Simulation summary

## trigonal Cr$_8$Nb$_3$Ta (P3m1)
optB88-vdW results
remark: doubtful: it includes the strain energy of another functional's geometry
mixing enthalpy with respect to P63/mmc TaCr$_2$ and P63/mmc NbCr$_2$: -0.143 meV atom⁻¹